Calculated properties

orthorhombic uranium vanadium carbide UVC2 (space group Pnma, No. 62) by DFT (PBEsol) → density of electronic states g(E) within roughly 0.4 eV on either side of the Fermi level 0.953 states/eV per atom
orthorhombic Ni-Pd-In compound NiPdIn2 (space group Pmmm, No. 47), ordered, space group Pmmm by HSE06 hybrid DFT → density of electronic states g(E) within roughly 0.4 eV on either side of the Fermi level 0.298 states/eV per atom
pyrochlore Lu2V2O7 by DFT (PBEsol) (remark: doubtful: the average over energy may be far from the value at the Fermi level itself, and can even change the other way) → density of electronic states g(E) within roughly 0.4 eV on either side of the Fermi level 0.480 states/eV per atom
rhombohedral Co-Ag-Al compound Co2AgAl4 (space group R-3m, No. 166), ↑↓↑↓ spin stacking of (11-20) planes by WC → density of electronic states g(E) within roughly 0.4 eV on either side of the Fermi level 0.662 states/eV per atom, largest local magnetic moment (spin contribution) 0.000 μ_B